Calculated properties

formula	space group	system	functional	remark	result
CoNiGe$_2$ (cobalt nickel germanide)	Pmn2$_1$	-	AM05	-	computed band gap 0.0 eV
Ga$_7$BAs$_4$Sb$_4$	P1	neutral antisite arsenic on the antimony sublattice (AsSb) (site 2 of 4), 32-atom supercell	HSE06	-	computed widest gap near the Fermi level 0.552 eV; computed gap between filled and empty levels 0.552 eV
In$_3$As$_2$Sb	Cmc2$_1$	(110) surface plane, film thickness 13.0 Å	HISS	-	ionization energy 5.4 eV
CuGePSe	R3m	-	r2SCAN+SOC	-	density of states within about 0.4 eV of the Fermi level 0.172 states/eV per atom
Nb3V3Mo6Si4	P1	-	PBEsol	-	formation energy -0.5 eV per atom
Sc$_3$Pd$_2$Zn intermetallic	-	slab model of the (110) surface, thickness ~9 Å, Ni replacing the outermost Pd atoms	PBEsol	-	mean distance to the nearest neighbour 2.654 Å; height between the outermost atoms 6.985 Å; distance from a replaced site to the nearest atom of the rest of the film 2.499 Å
ordered Bi$_3$Te$_{3.5}$S$_{0.5}$	Cm	-	PET-OMat-S (machine-learned potential)	doubtful: it includes the strain energy of another functional's geometry	energy of mixing from Bi3Te4 and Bi3S4 in the R-3m structure 13.51 meV/atom
ordered Si$_{0.5}$Sn$_{0.5}$	I2$_1$3	(001) surface plane, 14.3 Å slab, dangling bonds saturated with H	HSE06	-	computed band gap 0.0 eV
TaWMo2	-	(010) film, about 9 Å thick (on the ordered crystal's own axes)	HSE06	-	computed band gap 0.0 eV
Ca$_2$Pd$_3$ intermetallic	P4/mbm	(100) surface plane, film thickness 10.5 Å	PBEsol	-	density of states within about 0.2 eV of the Fermi level 0.370 states/eV per atom
VPd3	Pm-3m	(111) surface, 8.9 Å film	HSE06	-	density of states within about 0.2 eV of the Fermi level 0.399 states/eV per atom; spin polarisation near the Fermi level 16.01 %; largest spin moment on one atom 2.306 μB
fluorite-type RaF$_2$	-	(111) surface plane, film thickness 11.0 Å	r²SCAN	-	electron affinity 1.0 eV
LaRbS2	R-3m	neutral V_La defect, 28-atom cell	r²SCAN	-	mean outward shift of the defect site's first shell of neighbours 0.186 Å; largest shift of a host atom 0.194 Å
manganese tungsten oxide (MnWO4)	Cmcm	neutral V_{O} defect (3-fold site), 36-atom cell	optPBE-vdW	not the ground state	net spin moment of the cell 30 μB; largest spin moment on one atom 4.469 μB
Co$_2$ScBSi	I4mm	(100) surface plane, film thickness 3.6 Å	GAM	-	density of states within about 0.2 eV of the Fermi level 0.592 states/eV per atom
ZrTl$_2$Cl$_4$Br$_2$	C2/m	-	PET-OMat-S (machine-learned potential)	without LO-TO splitting	highest zone-center phonon 290 cm⁻¹